Simulation summary

Compound	Space group	Theory	Result
Ag6TeS2	#12	r2SCAN+rVV10	g(E_F) 0.014 per eV per atom
NaFeTiS3	#11	r2SCAN+SOC	m_orb(Fe) for M ∥ b 0.051 μB; m_orb(Ti) for M ∥ b -0.010 μB; orbital moment of Fe with magnetisation in the [1 0 0.15] direction 0.046 μB; orbital moment of Ti with magnetisation in the [1 0 0.15] direction -0.013 μB
Sc6PdCu2	#71	r²SCAN	magnetic moment 0.1 μB/atom
Na2LaAcS4	P2/m	r²SCAN	electronic band gap at the r2SCAN level without SOC 2.94 eV
LiBaCeSe3	#63	r2SCAN+rVV10	electron DOS effective mass 0.60 m₀; 300 K effective density of conduction-band states N_C 1.2e+19 cm⁻³; energy separation to the next conduction band of the same spin 0.38 eV; hole DOS mass m_dh 22 m₀; N_V (300 K) 2.5e+21 cm⁻³; valence-band separation E_v1 − E_v2 within the VBM spin channel 1.49 eV
EuY2Se4	#62	r2SCAN+rVV10	Pugh's ratio B/G 1.90; v_l 4.06 km s⁻¹; transverse speed of sound 2.26 km s⁻¹; v_m 2.51 km s⁻¹; Debye characteristic temperature 250 K; κ_ph,min 0.53 W/m·K
Mg2MnPd8	#12	r²SCAN	ρ × λ (worst axis) 25.1 ×10⁻¹⁶ Ω m²
CrRh9Pt2	#123	r²SCAN	local magnetic moment on Cr 2.54 μB; local magnetic moment on Pt -0.09 μB